Simulation summary

Ba5RhBi2 in Pbam, orthorhombic
functional: r2SCAN+rVV10
average net Bader charge per Ba atom: 1.10 e
average net Bader charge per Rh atom: -1.90 e
average net Bader charge per Bi atom: -1.81 e

Ba3ZrSn2O9 in P-3m1, trigonal
functional: r²SCAN
average net Bader charge per Ba atom: 1.58 e
average net Bader charge per Zr atom: 2.64 e
average net Bader charge per Sn atom: 2.57 e
average net Bader charge per O atom: -1.39 e

Mn2FePt8 in C2/m, monoclinic
functional: r²SCAN
average net Bader charge per Mn atom: 1.05 e
average net Bader charge per Fe atom: 1.01 e
average net Bader charge per Pt atom: -0.39 e

BaBi3Sb in P-1, triclinic
functional: r2SCAN+rVV10
average net Bader charge per Ba atom: 1.28 e
average net Bader charge per Bi atom: -0.21 e
average net Bader charge per Sb atom: -0.64 e

Fr2AgCmCl6 in Fm-3m, cubic
functional: r2SCAN+rVV10
average net Bader charge per Fr atom: 0.89 e
average net Bader charge per Ag atom: 0.65 e
average QTAIM charge on Cm: 2.01 e
average net Bader charge per Cl atom: -0.74 e

Y11In6Si4 in I4/mmm
functional: r²SCAN
average net Bader charge per Y atom: 1.55 e
average net Bader charge per In atom: -1.36 e
average net Bader charge per Si atom: -2.23 e

LaAs2P3 in P21/m
functional: r²SCAN
average net Bader charge per La atom: 1.74 e
average net Bader charge per As atom: -0.43 e
average net Bader charge per P atom: -0.29 e

Y4Pt3Ga16 in P4/mmm
functional: r²SCAN
average net Bader charge per Y atom: 1.57 e
average net Bader charge per Pt atom: -1.38 e
average net Bader charge per Ga atom: -0.13 e

HfZrTiNi2Pd2As4 in Pm, monoclinic
functional: r²SCAN
average net Bader charge per Hf atom: 1.70 e
average net Bader charge per Zr atom: 1.70 e
average net Bader charge per Ti atom: 1.44 e
average net Bader charge per Ni atom: -0.21 e
average net Bader charge per Pd atom: -0.50 e
average net Bader charge per As atom: -0.86 e

AgAl8 in I4/mmm, tetragonal
functional: r²SCAN
average net Bader charge per Ag atom: -1.22 e
average net Bader charge per Al atom: 0.15 e

LaNiCu in Pmma
functional: r²SCAN
average net Bader charge per La atom: 1.42 e
average net Bader charge per Ni atom: -0.79 e
average net Bader charge per Cu atom: -0.63 e

Y2WO3(SeO3)3 in P-1, triclinic
functional: r²SCAN
average net Bader charge per Y atom: 2.34 e
average net Bader charge per W atom: 3.05 e
average net Bader charge per Se atom: 2.11 e
average net Bader charge per O atom: -1.17 e

Ti4TaRh5 in P4/mmm, tetragonal
functional: r²SCAN
average net Bader charge per Ti atom: 1.43 e
average net Bader charge per Ta atom: 1.05 e
average net Bader charge per Rh atom: -1.36 e

LaPd4Ge in Cmmm, orthorhombic
functional: r²SCAN
average net Bader charge per La atom: 1.66 e
average net Bader charge per Pd atom: -0.44 e
average net Bader charge per Ge atom: 0.11 e

CaMg2Rh2 in P4/mbm, tetragonal
functional: r²SCAN
average net Bader charge per Ca atom: 1.23 e
average net Bader charge per Mg atom: 1.51 e
average net Bader charge per Rh atom: -2.13 e

YTa2Fe9 in R-3m
functional: r²SCAN
average net Bader charge per Y atom: 1.63 e
average net Bader charge per Ta atom: 0.87 e
average net Bader charge per Fe atom: -0.38 e

Mn3OF8 in Cc, monoclinic
functional: r2SCAN+U
average net Bader charge per Mn atom: 2.10 e
average net Bader charge per O atom: -0.87 e
average net Bader charge per F atom: -0.68 e

BaCeAuTeSe2 in Cmcm, orthorhombic
functional: r2SCAN+rVV10
average net Bader charge per Ba atom: 1.45 e
average net Bader charge per Ce atom: 1.76 e
average net Bader charge per Au atom: -0.34 e
average net Bader charge per Te atom: -0.77 e
average net Bader charge per Se atom: -1.05 e

Ba4ZrSe6 in R-3c, rhombohedral
functional: r2SCAN+rVV10
average net Bader charge per Ba atom: 1.45 e
average net Bader charge per Zr atom: 2.05 e
average net Bader charge per Se atom: -1.31 e

BaCaHfSnO6 in F-43m, cubic
functional: r²SCAN
average net Bader charge per Ba atom: 1.58 e
average net Bader charge per Ca atom: 1.67 e
average net Bader charge per Hf atom: 2.69 e
average net Bader charge per Sn atom: 2.60 e
average net Bader charge per O atom: -1.42 e

Fr2NaLaBr6 in Fm-3m, cubic
functional: r2SCAN+rVV10
average net Bader charge per Fr atom: 0.88 e
average net Bader charge per Na atom: 0.87 e
average net Bader charge per La atom: 1.99 e
average net Bader charge per Br atom: -0.77 e

LaRhGa11 in C2/m, monoclinic
functional: r²SCAN
average net Bader charge per La atom: 1.47 e
average net Bader charge per Rh atom: -0.87 e
average net Bader charge per Ga atom: -0.05 e

MnCrNbTe4 in Cm, monoclinic
functional: r²SCAN
average net Bader charge per Mn atom: 0.94 e
average net Bader charge per Cr atom: 1.00 e
average net Bader charge per Nb atom: 1.19 e
average net Bader charge per Te atom: -0.78 e

CsNa2Li4B7O14 in P-1, triclinic
functional: r²SCAN
average net Bader charge per Cs atom: 0.90 e
average net Bader charge per Na atom: 0.89 e
average net Bader charge per Li atom: 0.90 e
average net Bader charge per B atom: 2.42 e
average net Bader charge per O atom: -1.66 e